| Formula | Space group | Case | Functional | Remark | Result |
|---|---|---|---|---|---|
| WRu4NiAl2 | R-3m | -1.2% biaxial strain in the (10-10) plane | r2SCAN | - | a-axis length 4.268 Å; unit cell dimension c 20.38 Å; calculated density 10.98 g/cm³; average nearest-neighbor distance 2.521 Å; shortest bond length from Ru to its first coordination sphere 2.498 Å; largest Ru–ligand distance in the first coordination shell 3.009 Å |
| Sr2MgMoO6 | P-1 | - | MS-PBEl | doubtful: it includes the strain energy of another functional's geometry | heat of formation -2.6 eV/atom |
| WScF$_6$ | #225 | - | SCAN | - | density of states within about 0.2 eV of the Fermi energy 1.328 states/eV per atom |
| LuY$_3$S$_4$Te$_2$ | #2 | ordered, space group P-1, 36% unlike pairs | r2SCANh | - | computed energy gap 2.7 eV |